DFT results

r2SCAN and r2SCAN+rVV10 predicts that KSe3 (C2, #5) has a static dielectric constant ε0 of 12.4. r²SCAN predicts that cesium dihydrogen phosphate (P2_1, #4) has a root mean square displacement (RMSD) of P along the crystallographic a axis at 298 K of 0.112 angstrom, an rms displacement of P along the b axis at 298 K of 0.153 angstrom, an rms displacement of P along c at 298 K of 0.157 angstrom, a root mean square displacement (RMSD) of O along the crystallographic a axis at 298 K of 0.160 angstrom, an rms displacement of O along the b axis at 298 K of 0.212 angstrom and an rms displacement of O along c at 298 K of 0.191 angstrom. r2SCAN+SOC predicts that potassium tetrabromoplatinate(II) (P4/mmm, #123) (remark: The undoped crystal's own electrons and holes change the coefficient by 10 μV/K or more up to 10¹⁸ per cm³ at 900 K, and the second set's often at heavier doping and lower temperature too. Those values hang on the gap, and on giving electrons and holes the same relaxation time. r2SCAN usually makes a gap too narrow. HSE06 gives these bands a gap of 2.53 eV) has a Seebeck tensor component Saa at 900 K without doping of -883 uV/K and a Sc (undoped, 900 K) of 542 uV/K. r2SCAN+U predicts that Ba2CoF6 (Cmce, #64) (300 K) has a κL along a in a single 100 nm grain of 2.2 W/(m K), a phonon thermal conductivity in the b direction inside one 100 nm grain of 2.0 W/(m K) and a c-axis lattice thermal conductivity of a single 100 nm grain of 2.0 W/(m K). r²SCAN gives ZrRuTe (F-43m, #216) (remark: signs depend on the cell's orientation) a lattice-mediated part of the Pockels coefficient r41 of -1.72 pm/V. r2SCAN+SOC gives strontium hexaboride (Pm-3m, #221) (remark: The undoped crystal's own electrons and holes change the coefficient by 10 μV/K or more up to 10¹⁹ per cm³ at 300 K, up to 10²⁰ at 600 K and up to 10²⁰ at 900 K, and the second set's often at heavier doping and lower temperature too. Those values hang on the gap, and on giving electrons and holes the same relaxation time. r2SCAN usually makes a gap too narrow. HSE06 gives these bands a gap of 0.41 eV) a S (undoped, τ ∝ 1/DOS, 300 K) of -60 uV/K, a S (undoped, τ ∝ 1/DOS, 600 K) of -66 uV/K and a S (undoped, τ ∝ 1/DOS, 900 K) of -74 uV/K. r²SCAN predicts that SrSnS3 (Cmcm) (at 300 K) has a frequency below which phonons contribute 50% of κL of 51 cm^-1 and a frequency below which phonons contribute 90% of κL of 142 cm^-1. HSE06+SOC gives electrons in SrSF (Cmce) a thermoelectric power (TEP) at 900 K with doping of 1e+18 per cubic centimetre of -801 uV/K, a thermoelectric power (TEP) at 900 K with doping of 1e+19 per cubic centimetre of -603 uV/K, a thermoelectric power (TEP) at 900 K with doping of 1e+20 per cubic centimetre of -404 uV/K and a thermoelectric power (TEP) at 900 K with doping of 1e+21 per cubic centimetre of -200 uV/K. r2SCAN+U+rVV10 and HSE06 predicts that nickel bromide (R-3m, #166) has a high-frequency relative permittivity of 4.27, a lattice contribution to the static dielectric constant of 1.77, a real part of the refractive index of 2.07, a birefringence δ of 0.262, a below-bandgap Fresnel reflectance of 0.121 and an electronic polarizability of 8.85 Å³ per formula unit. r²SCAN gives Co23B6 (Fm-3m, #225) a Co-projected ⟨ωph⟩ of 213 cm^-1 and a B-projected ⟨ωph⟩ of 511 cm^-1. r²SCAN gives selenium monosulfide (C2, #5) (remark: signs depend on the cell's orientation) a d14 (SHG) of 24.8 pm/V, a d22 (SHG) of 11.5 pm/V, a d16 (SHG) of -5.89 pm/V and a d23 (SHG) of 4.44 pm/V. In experiments on CaSO4·2H2O (C2/c), the refractive index is 1.52 (gypsum, at 589 nm, mean index) and the size of the birefringence is 0.01 (gypsum, single crystal, average value for the natural mineral). HSE gives gypsum (CaSO4·2H2O) a high-frequency relative permittivity of 2.35, a real part of the refractive index of 1.53, a birefringence δ of 0.015, a below-bandgap Fresnel reflectance of 0.044 and an electronic polarizability of 8.85 Å³ per formula unit. r2SCAN+rVV10 predicts that Rb3CeAc2S6 (C2/m) has an ω_max of 269 cm^-1, a maximum longitudinal phonon frequency at the Gamma point of 269 cm^-1, a centroid of the phonon DOS of 140 cm^-1, a Debye temperature from the mean phonon frequency of 269 K, a largest phonon band gap of 34 cm^-1 and a ZPE of 26.1 meV atom⁻¹. HSE gives the B 1s core level of BN (P63/mmc) a binding energy with respect to the top of the valence band of 188.08 eV. HSE06+SOC predicts that electrons in TiNiGe (Pnma) has a thermoelectric power (TEP) at 600 K with doping of 1e+18 per cubic centimetre of -24 uV/K, a thermoelectric power (TEP) at 600 K with doping of 1e+19 per cubic centimetre of -25 uV/K, a thermoelectric power (TEP) at 600 K with doping of 1e+20 per cubic centimetre of -34 uV/K and a thermoelectric power (TEP) at 600 K with doping of 1e+21 per cubic centimetre of -52 uV/K. r²SCAN predicts that GaAl2As3 (Cc, #9) has a thermal-expansion term (dE_g/dT)_TE at room temperature of 0.02 meV/K, a ΔEg from zero-point lattice expansion of 7 meV and a ΔEg(300 K) from thermal expansion (incl. zero-point) of 11 meV. r²SCAN predicts that MgZnO2 (I-42d) has a Raman shift of the strongest line of 441 cm^-1, a strongest Raman peak area as % of total spectral area of 42, an absolute Raman scattering efficiency of the strongest line of 11 ×10⁻⁹ per cm per sr, a Raman scattering efficiency integrated over the whole spectrum of 27 ×10⁻⁹ per cm per sr and a mean optical dielectric constant of 3.43. HSE06+SOC gives holes in sodium arsenide (P6_3/mmc, #194) a (S²σ/τ)_max at room temperature subject to abs(S) ≥ 100 μV/K of 11 ×10¹⁰ W/(m K² s). r²SCAN predicts that SrCdAsH (P6_3mc, #186) (remark: without LO-TO splitting) has a maximum zone-center phonon frequency (no LO-TO splitting) of 1275 cm^-1. r²SCAN predicts that HfZr2Ni4Sb4 (I-42m, #121) (600 K) has a median mean free path (MFP) of heat-conducting phonons of 32 nm, a median velocity of the phonons responsible for heat conduction of 2.7 km s⁻¹ and a median phonon lifetime (heat-carrying modes) of 11 ps. r2SCAN+U and HSE06 predicts that MgV4O8 (Pm, #6) has an elastic constant C44 of 81.5 GPa, an elastic constant C55 of 53.8 GPa, an elastic constant C66 of 71.6 GPa, an elastic constant C15 of 29.3 GPa, an elastic constant C25 of 27.0 GPa and an elastic constant C35 of 56.6 GPa. r²SCAN predicts that SrCu2O2 (I4_1/amd, #141) has a percent change in lattice parameter a per 1% change in volume of 0.50 and a percent c-axis strain at 1% volumetric strain of 0.00. Measurements on NbSbO4 (Pna21) find a band gap of 3.12 eV (powder). r²SCAN predicts that stibiocolumbite (NbSbO4) has a calculated smallest direct gap including spin–orbit coupling (SOC) of 3.09 eV. r2SCAN+SOC predicts that electrons as charge carriers in Ba2SrSnO (Imma, #74) (remark: The undoped crystal's own electrons and holes change the coefficient by 10 μV/K or more up to 10¹⁹ per cm³ at 300 K, up to 10²⁰ at 600 K and up to 10²⁰ at 900 K, and the second set's often at heavier doping and lower temperature too. Those values, of which some even have their sign reversed, hang on the overlap, and on giving electrons and holes the same relaxation time. r2SCAN can close a real gap. HSE06 gives these bands no gap) has a maximum S²σ/τ at room temperature of 5.5 ×10¹⁰ W/(m K² s), a maximum S²σ/τ at 600 K of 20 ×10¹⁰ W/(m K² s) and a maximum S²σ/τ at 900 K of 41 ×10¹⁰ W/(m K² s).